{"formula": "Nb3Ru4Al (110)", "sg": "P4/mmm", "case": "6.5 Å thick film", "xc": "HISS", "work function [eV]": 4.69}
{"formula": "CrCo2Zn2", "sg": "I4/mmm", "xc": "r2SCAN", "lattice constant a [Å]": 2.585, "lattice constant c [Å]": 17.28}
{"formula": "Mg2SnSiAs4", "sg": "I-4", "xc": "HSE06", "calculated widest gap near the Fermi level [eV]": 1.911, "calculated gap between filled and empty levels [eV]": 1.911}
{"formula": "Ca2Au2PSb", "sg": "P3m1", "case": "bismuth incorporated on the antimony sublattice, sublattice concentration 1/9", "xc": "SOGGA11", "remark": "doubtful", "density of states within about 0.4 eV of the Fermi level [states/eV per atom]": 0.254}
{"formula": "SrPt4ZnSb", "sg": "P-1", "case": "neutral interstitial platinum, 42-atom simulation cell, with respect to the elemental phases", "xc": "r²SCAN+SOC", "remark": "doubtful: it includes the strain energy of another functional's geometry", "formation energy [eV]": 2.38}
{"formula": "TiIrCo", "sg": "P6_3/mmc", "xc": "PBEsol+DMFT", "largest lasting moment of a d shell in the paramagnet [μB]": 0.187, "largest instantaneous moment of a d shell [μB]": 1.592, "mass enhancement of the quasiparticles": 1.257}
{"formula": "Mo2CoNi2Si4 (11-20)", "sg": "P-3m1", "case": "7.5 Å thick film", "xc": "PBEsol", "surface energy [J/m2]": 2.06}
{"formula": "CsTl4I5 (100)", "sg": "Immm", "case": "9.9 Å thick film", "xc": "GAM", "calculated smallest direct gap [eV]": 2.703}
{"formula": "IrPt", "sg": "I41/amd", "case": "(001) surface, 3.9 Å film", "xc": "r²SCAN+SOC", "work function [eV]": 5.76}
{"formula": "MnBiO4 (110)", "sg": "I4_1/amd", "case": "7.7 Å thick film", "xc": "HLE16", "largest spin moment on one atom [μB]": 3.175}
{"formula": "MgSnGe2O6", "sg": "R3", "xc": "rVV10", "mean electron effective mass [m_e]": 0.30}
{"formula": "CaMgGa2Al", "sg": "I-4m2", "case": "(100) surface, 6.4 Å film", "xc": "HSE06", "density of states within about 0.2 eV of the Fermi level [states/eV per atom]": 0.485}
{"formula": "YH2Cl", "sg": "P6/mmm", "xc": "SCAN", "calculated band gap [eV]": 0.66}
{"formula": "Ga3PAs2", "sg": "Pm", "case": "neutral Ga-on-As antisite (site 2 of 4), 24-atom cell, from the pure elements", "xc": "BEEF-vdW", "remark": "doubtful", "formation energy [eV]": 1.56}
{"formula": "FrLi2P", "sg": "Pmmn", "xc": "PBEsol", "elastic Debye temperature [K]": 190.8}
{"formula": "Fe3SnGe (10-11)", "sg": "R-3m", "case": "12.7 Å thick film", "xc": "r2SCAN", "remark": "doubtful", "surface energy [J/m2]": 1.21}
{"formula": "IrRh3 (110)", "sg": "Pmmm", "case": "4.4 Å thick film", "xc": "r²SCAN+SOC", "remark": "doubtful", "density of states within about 0.2 eV of the Fermi level [states/eV per atom]": 1.567}
{"formula": "CrMn2Ni", "sg": "P4/mmm", "case": "vanadium incorporated on the chromium sublattice, sublattice concentration 1/8", "xc": "PBEsol", "remark": "doubtful: the average over energy may be far from the value at the Fermi level itself, and can even change the other way", "spin polarisation near the Fermi level [%]": -26.72}
{"formula": "WMo2VSe8", "sg": "Pmm2", "case": "neutral Se vacancy (next to 1 Mo and 2 V), 24-atom cell, from the pure elements", "xc": "r²SCAN+rVV10", "remark": "doubtful: it includes the strain energy of another functional's geometry", "formation energy [eV]": 2.45}
{"formula": "Ge6SnSe8", "case": "As substituting for Se (site 4 of 4) in a sheet, 1 in 16", "xc": "PBEsol", "lattice constant a [Å]": 9.044, "lattice constant b [Å]": 9.112, "height between the outermost atoms [Å]": 3.344, "mean distance from the doped site to its 3 nearest neighbours [Å]": 2.576, "change in area per atom [%]": -0.433}
{"formula": "Sc5SiTe4", "sg": "I4/m", "xc": "PBEsol", "calculated band gap [eV]": 0.00}
{"formula": "Mg2Al2S3Te2", "sg": "P-3m1", "xc": "sX-LDA", "calculated smallest direct gap [eV]": 3.257}
{"formula": "GaAlAsSb", "sg": "Pmm2", "case": "(010) surface, 6.3 Å film", "xc": "r2SCAN", "electron affinity [eV]": 4.78}
{"formula": "Hf4TaN4", "sg": "I4/m", "xc": "MACE-MPA-0 (machine-learned potential)", "volume [Å³/atom]": 12.6}